First-principles data

## CaHgIn2F10 (P-1)
PBEsol results
volume: 16.1 Å³/atom

## FeRhCoSi (F-43m)
MACE-MPA-0 (machine-learned potential) results
volume: 12.2 Å³/atom

## zirconium monogermanide (Fm-3m)
r²SCAN-L results
calculated band gap: 0.00 eV
measured: ZrGe (Pnma): band gap = 0 eV (metallic, no gap)

## Ta3Pd (Cmmm)
PBEsol results
volume: 16.8 Å³/atom

## CdAlPSe (R3m)
LMBJ results
mean electron effective mass: 0.19 m_e

## Sr2Ir2AlSi (P4mm), (001)-plane biaxial strain: -1.5%
PBEsol results
remark: without LO-TO splitting
highest zone-center phonon frequency: 373 cm-1

## BeMgSn2As4 (I-42m)
PET-OMat-S+D3(BJ) (machine-learned potential) results
volume: 24.4 Å³/atom

## LuCoIrGe2 (I-4m2)
rev-vdW-DF2 results
calculated band gap: 0.00 eV